Calculated properties

PBEsol at r2SCAN's lattice run on wurtzite GaN (P6_3mc), F-Sn pair (F_{i}–Sn_{Ga}), charge state 0, Cs symmetry finished: ⟨d(F–Ga)⟩ over 2 Ga neighbors of the defect F = 2.018 Å